rhombohedral Bi4Ga4HgSe (R3m) by PET-MAD-S 1.6 (machine-learned potential) (remark: without LO-TO splitting) -> highest Γ-point phonon frequency 231 cm⁻¹
monoclinic Ga2InN4Sc (P2/m), +3% strain applied along the [001] axis by r2SCAN -> energy relative to the unstrained structure 8.302 meV atom⁻¹, uniaxial tensile stress (negative in compression) 8.112 GPa
tetragonal AgCu2Ti (I4/mmm), fixed TiRhCu2 cell by HISS+SOC -> density of states within about 0.2 eV of the Fermi energy 0.241 states/eV per atom, average Fermi velocity 6.467 10⁵ m/s
trigonal CdMg3SeTe3 (P3m1) by LDA (remark: doubtful: it includes the strain energy of another functional's geometry) -> formation energy per atom -0.79 eV atom⁻¹
hexagonal LiTe2V (P6_3/mmc), fixed LiNbTe2 cell by MS-B86bl -> computed minimum direct band gap 0.428 eV
tetragonal B4InPSb4 (I-4) by PET-OMAD-S (machine-learned potential) -> formation energy per atom 0.31 eV atom⁻¹
cubic HfMo2Nb (Fm-3m) by SevenNet-0 (machine-learned potential) (remark: without LO-TO splitting) -> highest Γ-point phonon frequency 123 cm⁻¹
tetragonal Cu2I4Zn (I-42m) by PBEsol -> C13 19.12 GPa, C33 34.44 GPa, C44 18.08 GPa, ν_H 0.273, speed of sound (longitudinal, polycrystalline) 2.721 km/s, S-wave velocity of the polycrystalline material 1.520 km/s
Ca4Sn2Se7S (Pm) by SevenNet-0 (machine-learned potential) -> shear modulus (VRH average) 16.23 GPa, modulus of elasticity (Hill average) 42.06 GPa, largest normal-mode wavenumber at the simulation cell's Brillouin-zone center 239.6 cm⁻¹, E_mix (ref. Ca2SnS4 and Ca2SnSe4, both Pbam) -4.774 meV atom⁻¹, ν_H 0.296, speed of sound (longitudinal, polycrystalline) 3.572 km/s
BeCd2Te3 (P3m1), +2.4% biaxial strain in the (0001) plane by r2SCAN (remark: without LO-TO splitting) -> highest Γ-point phonon frequency 473 cm⁻¹
Sr3PtO4 (I4/mmm) by LDA -> harmonic mean of the directional hole effective masses 2.029 mₑ
monoclinic GePb3Si4 (Pm) by r2SCAN -> D_calc 6.141 g cm⁻³, ⟨d_NN⟩ 2.504 Å, a-axis length 6.226 Å, unit cell dimension b 4.080 Å, c-axis lattice parameter 8.586 Å, interaxial angle β in the conventional cell 90.04 °
monoclinic CaCdSeTe2Zn (C2) by r2SCAN -> min. optical phonon freq. at Γ (imag. as negative) 27.51 cm⁻¹, mean electronic dielectric constant ε_∞ 5.976, directionally averaged long-wavelength refractive index 2.445
CuAuAgIn (I-4m2), on the lattice of PdAuAgIn by PBEsol -> density of states within about 0.2 eV of the Fermi energy 0.303 states/eV per atom, average Fermi velocity 11.91 10⁵ m/s
HfTi5C3 (P31m) by GFN1-xTB (tight binding) -> bulk modulus B_0 181 GPa
tetragonal GaSiSrZn2 (I4mm) by PBEsol -> C33 133.8 GPa, C44 60.10 GPa, isotropically averaged Drude plasma energy 4.782 eV, intraband plasma energy for polarisation parallel to the basal plane 5.263 eV, free-carrier plasma energy in the c direction 3.633 eV, direction-averaged ρλ 19.02 10⁻¹⁶ Ω m²
trigonal F6LiNaPd (P312) by HSE06 -> computed minimum direct band gap 4.466 eV
hexagonal Au5Ta (P-62m) by r²SCAN+SOC -> average volume per atom 17.2 A^3/atom
cubic NbO2Sc6Ta (Fm-3m) by HSE06 -> average volume per atom 17.4 A^3/atom
orthorhombic GaInPSb (P222_1) by vdW-DF3-opt2 -> formation energy per atom -0.12 eV atom⁻¹
trigonal PtS2Se2Sn (P-3m1), (0001) in-plane biaxial strain of -1% by r²SCAN+rVV10 -> energy relative to the unstrained structure 2.323 meV atom⁻¹, average in-plane stress (tensile positive) -1.641 GPa
trigonal CoFS (P3m1), fixed IrSF cell by r²SCAN+rVV10 -> min. optical phonon freq. at Γ (imag. as negative) 204.7 cm⁻¹
hexagonal AuGeLu (P6_3mc) by N12 -> density of states within about 0.2 eV of the Fermi energy 0.185 states/eV per atom
cubic CuRu7 (Fm-3m) by r2SCAN -> D_calc 11.96 g cm⁻³, ⟨d_NN⟩ 2.665 Å, a-axis length 7.537 Å, average distance from the Ru site to its 12 nearest neighbors 2.665 Å
orthorhombic Co6GaSc3Ti2 (Immm) by PBEsol -> net magnetization 0.15 μ_B/atom
tetragonal AgHg2InTe4 (I-42m) by r2SCAN -> min. optical phonon freq. at Γ (imag. as negative) 22.76 cm⁻¹, directionally averaged lattice thermal conductivity κ_L at 300 K 0.991 W m-1 K-1, κ_ph(300 K) perpendicular to the c axis 1.040 W m-1 K-1, κ_L,c(300 K) 0.892 W m-1 K-1, mean κ_lat of the monoisotopic crystal at T = 300 K 0.993 W m-1 K-1
orthorhombic OS8W3 (Cmmm), under an applied pressure of 8 GPa by r²SCAN-L -> density of states within about 0.4 eV of the Fermi energy 0.503 states/eV per atom
tetragonal InLa2N4Sc (P4/mmm) by PBEsol -> shear modulus (VRH average) 70.20 GPa, modulus of elasticity (Hill average) 181.0 GPa, C11 211.3 GPa, C12 101.5 GPa, C13 104.9 GPa, C33 244.9 GPa
tetragonal AlNiTa4 (I422) by LDA -> density of states within about 0.2 eV of the Fermi energy 0.940 states/eV per atom
Rh2O3(II)-type diindium trioxide, (010) in-plane biaxial strain of +3% by PBEsol -> energy relative to the unstrained structure 17.95 meV atom⁻¹, average in-plane stress (tensile positive) 7.437 GPa
tetragonal AuNi2Si (P4/mmm) by HISS -> computed E_g 0.00 eV
Pb3Sn3S2Se4 (P-3m1), +2.25% uniaxial strain along [1-100], other dimensions held by HISS+SOC -> energy relative to the unstrained structure 4.204 meV atom⁻¹, uniaxial tensile stress (negative in compression) 1.888 GPa